Computed values

DFT-PBEsol gives Ba4N2FCl [R-3m] a m_h* (harmonic average over directions) of 2.416 m_0, a shear modulus (VRH average) of 22.09 GPa, a Hill Young's modulus E_H of 57.64 GPa, an elastic constant C11 of 81.33 GPa and an elastic constant C12 of 33.55 GPa.

HSE06+BSE predicts that lime (calcium oxide) (+1% biaxial strain parallel to (110)) has an exciton binding energy (lowest direct state) of 0.487 eV, a lowest optically allowed excitonic transition energy of 5.112 eV and a n_BSE(589 nm) of 2.023. Experimentally, unstrained CaO (Fm-3m) has a refractive index of 1.838 (free lime in clinker).

DFT-PBEsol gives Au4PtBa [Cmmm] (at 2 GPa) a DOS within ~0.2 eV of E_F of 0.281 states/eV per atom.

DFT-PBEsol gives ruthenium monoboride (RuB) [Immm] an electron-phonon resistivity at 300 K of 6.3 uOhm cm.

SG4 gives B1 aluminum nitride (-3% biaxial strain parallel to (110)) a total energy per atom referenced to zero strain of 34.14 meV atom⁻¹ and an average in-plane stress (tensile positive) of -23.11 GPa.

DFT-PBEsol gives NiAs-type titanium monosulfide (-2.4% biaxial strain parallel to (10-10)) a Fermi-surface average of v_F of 2.936 10⁵ m/s, a total energy per atom referenced to zero strain of 15.12 meV atom⁻¹ and an average in-plane stress (tensile positive) of -7.405 GPa.

DFT-HSE06 gives Hf2BiNaO6 [Imm2] a volume of 13.2 A^3/atom.

HSE06+D3(BJ) gives TiHf2S6 [R-3] a calculated electronic band gap of 1.08 eV.

SevenNet-l3i5 (machine-learned potential) gives Cu2Mo3 [I4/mmm] (remark: doubtful: it relaxed to a cell whose proportions differ from the given one's by over 8%) a bulk modulus B of 217 GPa.

DFT-r2SCAN gives AgYNa2I2Br4 [P1] a calculated electronic band gap of 3.46 eV.

PET-OMAD-S (machine-learned potential) predicts that PtV3Hf2 [R-3m] (uniaxially strained by +1.5% along [0001]) (remark: without LO-TO splitting) has a top zone-centre optical mode of 307 cm⁻¹.

DFT-r2SCAN predicts that ordered Mg0.5Zn0.5O [R-3m] has a total energy with respect to the P-6m2 structure of -9.52 meV atom⁻¹.

PET-OMAD-S (machine-learned potential) gives TiAl [P63/mmc] a bulk modulus B of 91 GPa. As measured, TiAl (γ, P4/mmm) has a bulk modulus of 110 GPa (298 K).

DFT-r2SCAN predicts that AgCu2Al [P4/mmm] (remark: without LO-TO splitting) has a top zone-centre optical mode of 265 cm⁻¹.

MACE-MPA-0 (machine-learned potential) predicts that TlLa2NaTe4 [P2/m] (remark: without LO-TO splitting) has a top zone-centre optical mode of 140 cm⁻¹.

DD-RSH-CAM+SOC gives Tl2PbSe2O8 [R-3m] a calculated electronic band gap of 5.93 eV.